According to r²SCAN+D3(BJ)-ATM, trigonal Ti24Al8C15P (space group P3m1) has a D(E) averaged from about 0.4 eV below to about 0.4 eV above EF of 0.309 states/eV per atom. At the PET-MAD-S 1.6 (machine-learned potential) level, the (11-20) surface plane of trigonal Ru3RhPt2 (space group P3m1) (thickness t = 4.1 Å) shows a surface energy γ of 2.71 J m⁻². At the PBEsol+DMFT level, a Tl dopant on an In site in rhombohedral Mn2InTaO6 (space group R3) (1 in every 4 substituted) shows a highest long-lived on-site d-electron moment in the paramagnetic (PM) phase of 4.838 μ_B and a largest instantaneous d-shell magnetic moment of 4.854 μ_B. According to r2SCAN, the (10-10) surface of Zr6CN2 (space group P-31m) (4.9 Å film) has a mean NN distance of 2.130 angstrom, a film thickness (nucleus to nucleus) of 3.215 angstrom and a shortest interatomic distance d_min of 2.072 angstrom. According to r2SCAN, a Sr dopant on a Ba site in tetragonal Ba3Au4Al4 (space group I-42m) (1 in every 9 substituted) has a D(E) averaged from about 0.4 eV below to about 0.4 eV above EF of 0.609 states/eV per atom. According to r2SCAN, La8PtAu2 (space group C2/m) has a computed electronic band gap of 0.00 eV. According to N12-SX, Cl substituting for Se in Cu2HgSnS2Se2 (space group Fmm2) (25% Cl) has a computed highest occupied to lowest unoccupied eigenvalue gap of 0.061 eV, a net spin magnetisation per cell of 0.997 μ_B and a maximum local spin moment of 0.218 μ_B. According to PBEsol, the (11-20) surface of Hg2Zn3SeTe4 (space group R3m) (4.4 Å film) has an EA of 3.55 eV. According to r2SCAN, tetragonal SrNi2Ga2 (space group P4/nmm) has a mean atomic volume of 17.6 Å³ per atom. According to r2SCAN, a Pb dopant on an In site in cubic Zr6PdIn (space group Pm-3) (1 in every 4 substituted) has a D(E) averaged from about 0.4 eV below to about 0.4 eV above EF of 0.990 states/eV per atom. At the r2SCAN level, NbVB2 (space group Pm) shows a mean atomic volume of 10.3 Å³ per atom. At the HSE06 level, a (110) film of Au3In3Sn2 (about 10 Å thick ({110} on the underlying tetragonal axes), with Ag for the outermost In) shows a computed electronic band gap of 0.00 eV. At the r2SCAN level, a neutral Si vacancy (next to 4 Co, 2 Ge and 2 Ni) in monoclinic ordered CoNiGe0.5Si1.5 (space group Pm) (supercell size: 32 atoms) shows a D(E) averaged from about 0.4 eV below to about 0.4 eV above EF of 0.406 states/eV per atom. According to PBEsol, a Si dopant on a Ge site in tetragonal NpRh2Ge2 (space group I4/mmm) (10% Si-doped) has a D(E) averaged from about 0.4 eV below to about 0.4 eV above EF of 1.654 states/eV per atom, a spin polarization near the Fermi level of 69.66 %, a net spin magnetisation per cell of 20.74 μ_B and a maximum local spin moment of 3.620 μ_B. According to PET-OMAD-S (machine-learned potential), the (010) surface of Zr8CN2 (space group C2/m) (7.7 Å film) has a surface energy γ of 1.79 J m⁻². At the MACE-MPA-0 (machine-learned potential) level, a Br dopant on an O site in rhombohedral lanthanum aluminate (1 in every 24 substituted) shows a substitution energy of 6.74 eV. At the PBEsol level, the (010) surface plane of monoclinic Pt2AuZn6 (space group C2/m) (thickness t = 3.8 Å) shows a D(E) averaged from about 0.2 eV below to about 0.2 eV above EF of 0.321 states/eV per atom. According to r²SCAN+D3(BJ), an isolated sheet of triclinic As2OS2 (space group P1) (1 ML) has an EA of 3.72 eV. At the PBEsol level, a neutral O vacancy (next to 1 Co and 1 Te) in Ba2La2CoTe2O12 (space group R-3) (38-atom cell) shows a computed highest occupied to lowest unoccupied eigenvalue gap of 0.000 eV. At the optB86b-vdW level, a Te dopant on a vanadium site in α-zinc orthovanadate (1 in every 4 substituted) shows a net spin magnetisation per cell of 1 μ_B and a maximum local spin moment of 0.259 μ_B. At the OFR2 level, a neutral Cu vacancy (8-fold site) in tetragonal MgLa2Cu3Zn4 (space group P-4m2) (supercell size: 30 atoms) (remark: doubtful: the cells may differ in a second way, such as a distortion that only some of them made, so their differences needn't come from the stated change) shows a D(E) averaged from about 0.4 eV below to about 0.4 eV above EF of 0.703 states/eV per atom. According to PBEsol, a neutral Ca vacancy in triclinic CaAsP2 (space group P-1) (32-atom supercell, elemental reference states) has an E_f of 3.60 eV. At the LDA level, monoclinic CuAgZnSnS4 (space group P21) (remark: doubtful: it includes the strain energy of another functional's geometry) shows an excess enthalpy over a mechanical mixture of Pmc21 Cu2ZnSnS4 and Pmc21 Ag2ZnSnS4 of 0.014 meV/atom. According to HISS, the (100) surface plane of monoclinic Y3Sc7 (space group C2/m) (thickness t = 8.3 Å) has a computed electronic band gap of 0.00 eV.